Simulation summary

| formula | case | theory | remark | result |
|---|---|---|---|---|
| Mo(110) (clean surface) | surface Mo atom (bonded to H and 10 Mo, and to Si of the adsorbate; 0.1 Å above the adsorbate-free surface's top heavy atom; one of 3 alike) beside reacted SiH3(NiPr2) (split into C6H16NSi (on Mo) and H (on Mo)), coverage 0.89 per nm² | r²SCAN ΔSCF on r²SCAN+rVV10 geometries | its lab check passed, but had no case like this; other products may be lower | binding energy of the Mo 3d5/2 photoemission line (zero at the Fermi level, calibrated using one measured line) 227.66 eV; Mo 3d5/2 chemical shift referenced to the substrate's own Mo 3d5/2 line -0.24 eV; Mo 3d5/2 BE shift from the substrate line (initial-state part only) -0.16 eV; ΔBE_final(Mo 3d5/2) vs. substrate peak -0.08 eV |
| monoclinic HfO₂(1̄11) hydroxylated to 2.3 bridged and 2.3 terminal OH groups/nm² | Mo atom (in C10H24MoN3; bonded to 3 N, and to 2 O of the surface) of the adsorbed product of the step O-H* + Mo(NtBu)2(NMe2)2 → O-Mo(NtBu)2(NMe2)* + HNMe2, coverage 0.76 per nm² | HSE06 ΔSCF on r²SCAN+rVV10 geometries | its lab check passed, but had no case like this; its calibration, in a metal, may not carry over; the product may have lower forms; functionals disagree widely; less sure for a transition metal in a compound | Mo 3d5/2 BE (vs. E_vac of the adsorbate-free surface, one-point calibration to experiment) 236.48 eV |
| bare Si(100), with buckled dimers (p(2×2)) | Mo atom (in Cl2MoO; bonded to O and 2 Cl, and to Si of the surface) of reacted MoOCl4 (split into Cl2MoO (on Si) and 2 × Cl (on Si)), coverage 0.85 per nm² | HSE06 ΔSCF on r²SCAN+rVV10 geometries | its lab check passed, but had no case like this; its calibration, in a metal, may not carry over; other products may be lower; less sure, as electrons probably drifted into a level that the hole pulls down; less sure for a transition metal in a compound | Mo 3d5/2 BE (vs. E_vac of the adsorbate-free surface, one-point calibration to experiment) 234.68 eV |